Computed values

Crystal  Space group  System  Functional  Remark  Result
amorphous In-Ga mixed oxide with a molar In-to-Ga ratio of 1:5  -  O atom (neighbours Ga at 1.84 Å (which has 4 O), Ga at 1.96 Å (5 O), In at 2.12 Å (5 O)), pristine, quenched model 7  r2SCAN ΔSCF  not checked against measurements; a learned potential made the glass  O 1s core-level binding energy shift relative to the O average in the defect-free film -0.24 eV
a free-standing (011) film of 4 cation layers cut from polar orthorhombic (Pca21) HfO2  -  polar axis c, with 1 × (F⁻ added on the positive face and O replaced by F on the negative face) per 37 Å² cell  HSE06 on r2SCAN+rVV10 geometries  not checked against measurements; the bare film is only metastable  formation energy per surface charge pair from the bare film and HF, with H2O as byproduct (negative values are favorable) -4.180 eV; ionization energy shift with respect to the bare film (referenced to the bulk band edge, average of both faces) 1.11 eV
bare Cu(111)  -  reaction AlMe2(OiPr) → AlMe(OiPr)* + Me* (dissociative adsorption), 0.88 nm² cell  r2SCAN+rVV10  this method missed its lab check on barriers  barrier height referenced to the adsorbed state 0.32 eV; saddle-point energy relative to the separated reactants -1.24 eV; energy barrier of the reverse step 0.24 eV; energetic span δE, max(Ej − Ei) with state j after state i 0.32 eV
bare Ir(111) slab  -  Cl atom (bonded to W, and to Ir of the surface; one of 4 alike) of intact adsorbed WCl6, adsorbate coverage of 0.98 per nm²  r2SCAN+rVV10  at best metastable, as a reacted form is lower  internuclear distance of the chlorine-tungsten bond 2.60 Å; d(Cl–Ir_surf) 2.35 Å; z coordinate relative to the highest non-hydrogen atom of the slab without adsorbate 2.4 Å
monoclinic ZrO2  P21/c  Cr on Zr's site, charge -1, spin 3/2, about C1 symmetry, nucleus: Cr with 6 O at 1.93 to 2.23 Å, part of the defect and with the most spin  HSE06  transition-metal guests' couplings missed their lab check; the orbital term is left out, and may be large  weakest principal component of the chromium-53 hyperfine interaction 29.2 MHz; ⁵³Cr A-tensor principal component of second-largest magnitude 32.3 MHz; largest-magnitude principal HFCC Aii(⁵³Cr) 33.3 MHz; core-electron part of the ⁵³Cr isotropic HFCC 55.7 MHz
C-doped tetragonal (P42/nmc) HfO2 with C on 1.56% of anion sites and charge-compensating O vacancies on 1.56% of O sites  -  Hf32CO62 supercell, zero stress  r2SCAN  not checked against measurements; the tetragonal cell is distorted, and is tetragonal only on average  smallest pseudocubic lattice constant 5.075 Å; intermediate pseudocubic lattice constant 5.103 Å; pseudocubic long-axis length 5.180 Å
second transition state in the aqueous cleavage of the Si-N bond of Si(NHSiH3)(OH)2-NHSiH3 (a cluster model of silicon nitride) by two HF  -  3 further explicit waters, etchant at 1 mol/L, its parts already together, associative path; at this point: Si-N breaks  ωB97M-V/SMD//B3LYP-D4  -  Wiberg index of the scissile Si–N bond to the leaving group 0.14; IAO net charge q(Si) of the central atom 1.91 e; q_IAO(leaving N) -0.99 e
gas-phase reaction AlMe2(GeH3) → AlMe2 + GeH3  -  -  a collision-limit estimate on r2SCAN-D4//PBE0-D3(BJ)  not checked against measurements  upper bound on log10(k∞/s⁻¹) at 200 °C -12.9; upper bound on log10(k∞/s⁻¹) at 300 °C -7.6; upper bound on log10(k∞/s⁻¹) at 400 °C -3.9
F on O's site in amorphous In-Ga-Zn oxide (In:Ga:Zn = 2:1:3)  -  -  HISS  a learned potential made the glass; not checked against measurements; some of the neutral vacancies are shallow in r2SCAN, and may ionise in a larger cell  standard deviation over sites of the Fermi level, counted upwards from the conduction band minimum, at which the ion takes two electrons and parts into a neutral O vacancy and a distant ion (charge +1) 0.31 eV
Si_C defect near the SiO2/4H-SiC interface, polar-face model 3  -  SiO2 on C-face 4H-SiC(000-1), interface 2, 5.8 Å deep in the 4H-SiC, site with 4 Si neighbours  HSE06  one site in one model; this method missed its lab check  thermodynamic charge-state transition energy (+1/0) measured from the valence band top of 4H-SiC 0.33 eV; thermodynamic charge-transition level ε(+1/0) below the conduction-band minimum of 4H-SiC 2.81 eV; (+1/0) charge transition level above the VBM of amorphous SiO2 3.05 eV; EC − Et (+1/0, a-SiO2) 4.42 eV
Si(111) surface with each topmost Si atom bonded to one H atom  -  etch step (*Si)Ge(OH)3 + H(g) → *Si• + GeH(OH)3(g) (H• breaking the last Ge-Si back bond, from the Ge side), cell area 1.15 nm²  r2SCAN+rVV10  not checked against measurements  E_rxn (non-interacting products minus non-interacting reactants) -0.65 eV; energy change on forming the adsorbed products from the separated reactants -0.97 eV; energy required to desorb the volatile reaction product 0.31 eV
an O vacancy near the interface of SiO2 on GaN(1-100)  -  0.7 Å into the amorphous SiO2 from interface 1, total charge 0, reaction: the O vacancy + H2 → 2 H on its cations  HISS  one path at one site in one model; an end point may not be fully relaxed; the path dips below its start; the end differs between HSE06 and r2SCAN; not checked against measurements  EFS − EIS 0.66 eV
c-In2O3  -  Se(O), μ_tot(q = +6) = 0 μB, μ_tot(q = +5) = 1 μB  DD-r2SCAN  it has rearranged away from the named sites; one charge is never the lowest (negative U); an unsure charge correction; one vibration describes it poorly; from an extrapolated curve; such values missed their lab check  SHR in charge state +5, from the geometry of charge state +6 69
cubic Y2O3  Ia-3  F on O's site next to interstitial H, charge -1, spin 1/2, about C1 symmetry, nucleus: O with 4 Y at 2.22 to 2.30 Å, 4.05 Å from the atom with the most spin  r2SCAN on HSE06 geometries  in a test radical the isotropic part was over 25% off the all-electron value  ¹⁷O isotropic hyperfine coupling constant -16.9 MHz; axial component of the ¹⁷O hyperfine tensor, (A∥ − A_iso)/2 -3.85 MHz
amorphous Ga-Zn oxide (Ga:Zn = 1:2)  -  O atom (neighbours Zn at 1.95 Å (which has 4 O), Zn at 1.98 Å (3 O), Ga at 2.00 Å (4 O), Zn at 2.10 Å (4 O); 2.28 Å from the defect) at an O vacancy (charge 0; the missing O was bonded to 2 Ga and 2 Zn; nearest metals Ga at 1.5 Å, Zn at 1.5 Å, Ga at 1.9 Å, Zn at 2.9 Å and Ga at 3.5 Å)  r2SCAN ΔSCF  not checked against measurements; a learned potential made the glass  O 1s core-level binding energy shift relative to the O average in the defect-free film -0.49 eV
SiO2(101) (α-cristobalite, 4.9 single silanols/nm²)  -  band of the bend of OH bonded to Si (the lower in wavenumber of 2 such; one mode per cell) at the reacting site after the step O-H* + SiMe3(NEt2) → O-SiMe2(NEt2)* + CH4, 1.6 nm² surface cell  r2SCAN+rVV10  such values missed their lab check in r2SCAN+rVV10; the product may have lower forms  harmonic frequency 1038 cm⁻¹; harmonic frequency of the deuterated isotopologue (D replacing H) 792 cm⁻¹
glassy Ga2O3  -  O atom (bonded to 2 Ga; to 3 Ga without the defect; 1.47 Å from the defect) at interstitial H (charge -1; as a hydroxyl; nearest metals Ga at 2.4 Å, Ga at 2.5 Å, Ga at 2.6 Å, Ga at 2.6 Å and Ga at 2.9 Å)  r2SCAN  such values missed their lab check; a learned potential made the glass; metals trap two of the electrons; includes a lasting rearrangement of the glass  ¹⁷O QCC (C_Q) -5.93 MHz; electric field gradient asymmetry parameter 0.62
single O atom inserted into amorphous Ru46W28N26  -  arithmetic mean over the sampled cells, lowest-energy position  r2SCAN  a most stable site has a host atom moved to another place, and a lower one may have been missed; a learned potential made the glass  nearest-neighbour distance of O 2.01 Å; nearest-neighbour count of O 3.7
Mg at the Σ3 (112)[1-10] twin (coherent, symmetric tilt) in bcc W  -  substitutional at W site, 8.13 solute atoms/nm²  LAK + Landauer transport  the same calculation in r2SCAN missed its lab check on pure metals' clean boundaries; the functionals differ widely on the added resistance; may not be converged  ΔRA relative to the clean boundary 0.9 fΩ m²; specific resistance 2.01 fΩ m²; R̄ 59.5 %; Landauer–Büttiker conductance per unit area 0.2964 ×10¹⁵ S/m²
amorphous 4:2:3 indium-gallium-zinc oxide  -  O atom (bonded to 1 In and 2 Ga; 2.74 Å from the defect) at an O vacancy with one H 2.2 Å away (charge -1; as H on metal; the missing O was bonded to 2 In and 2 Ga; the metals nearest to the vacant site are In at 1.5 Å, Zn at 1.7 Å, In at 2.3 Å, Ga at 2.8 Å and Ga at 3.7 Å)  HSE06 on r2SCAN geometries  such values missed their lab check; a learned potential made the glass; metals trap two of the electrons, and in HSE06 such forms are almost never as stable as charge +1  ¹⁷O QCC (C_Q) 5.49 MHz
rhombohedral Bi2Se3  R-3m  Li on Bi's site, with the pure elements as reservoirs  r2SCAN+rVV10 with HSE06 band edges  not checked against measurements  E_form (EF at midgap) -0.73 eV; most stable charge state with the Fermi level at midgap -2 e
amorphous 3:1:1 indium-gallium-zinc oxide  -  O vacancy holding one H (charge 0; as H on metal; the missing O was bonded to 2 In and 1 Zn; nearest metals In at 1.9 Å, Zn at 2.0 Å, In at 2.5 Å, Ga at 3.3 Å and In at 3.5 Å)  HSE06 on r2SCAN geometries  not checked against measurements; a learned potential made the glass; it may ionize in a larger cell; this form is never the stable one in HSE06  rms EPR linewidth ΔB_rms (whole pattern, In, Ga and H hyperfine structure) 398.2 mT; rms width of the whole ESR spectrum from In, Ga and H hyperfine coupling with the dominant nucleus omitted 26.7 mT; PR_spin (fraction of cell, ≈170 atoms) 0.032
amorphous Ga-Zn mixed oxide with a molar Ga-to-Zn ratio of 1:1  -  O atom (bonded to 2 Ga and 2 Zn; 3.38 Å from the defect) at an O vacancy with one H 2.5 Å away (charge -1; as H on metal; the missing O was bonded to 1 Ga and 2 Zn; the metals nearest to the vacant site are Ga at 1.6 Å, Zn at 1.7 Å, Zn at 2.2 Å, Ga at 2.9 Å and Ga at 3.3 Å)  LAK on r2SCAN geometries  such values missed their lab check; a learned potential made the glass; metals trap two of the electrons  ¹⁷O QCC (C_Q) -4.17 MHz
gaseous Si(N(CH3)2)(OH)3  -  -  ωB97X-D3(BJ)  -  permanent electric dipole moment (μ) 0.92 D